Calculated properties

Task: estimate the r²SCAN with semicore states result for an O atom (bonded to 1 In and 2 Ga at 1.85 to 2.10 Å) (the lower in coupling of 2 such) in amorphous oxide with a metal composition of In:Ga:Zn = 1:2:1 (no defects, quench #2) (remark: such values missed their lab check; a learned potential made the glass).
Answer: quadrupole coupling C_Q of ¹⁷O 4.33 MHz

Task: estimate the r2SCAN meta-GGA result for a Zn atom (bonded to 5 O; 3.31 Å from the defect) at an O vacancy holding two H (charge 0; as two H on metals; the missing O was bonded to 2 Ga and 2 Zn; nearest metals Ga at 1.9 Å, Zn at 2.3 Å, Zn at 2.7 Å, Zn at 3.0 Å and Ga at 3.0 Å) in amorphous oxide of Ga and Zn in the atomic ratio 1:1 (remark: not checked against measurements; a learned potential made the glass; with the core hole its sign may differ).
Answer: initial-state Zn 1s binding-energy shift (relative to its element's mean in the defect-free film) 0.13 eV and initial-state Zn 1s binding-energy shift (relative to the same atom without the defect) 0.47 eV

Q: What does r2SCAN meta-GGA give for an O vacancy holding one H in amorphous In-Sn-Zn oxide (In:Sn:Zn = 3:1:2) (charge +1, with H bonded to In at 1.83 Å, In at 1.84 Å, and 2.66 Å from the nearest O) (remark: a learned potential made the glass; this method's wavenumbers just missed their lab check)?
A: The highest harmonic wavenumber of H is 1680 cm-1 and the Bader charge of H is -0.41 e.

Task: estimate the LAK result for CaAu2Ge2 [I4/mmm] (geometry optimized at the r²SCAN level).
Answer: ballistic conductance per area (across the (001) plane) 0.618 ×10¹⁵ S/m², ballistic conductance per area (across the (100) plane) 0.474 ×10¹⁵ S/m², ballistic conductance per area (across the (110) plane) 0.460 ×10¹⁵ S/m², ballistic conductance per area (across the (101) plane) 0.495 ×10¹⁵ S/m² and ballistic conductance per area (across the (111) plane) 0.475 ×10¹⁵ S/m²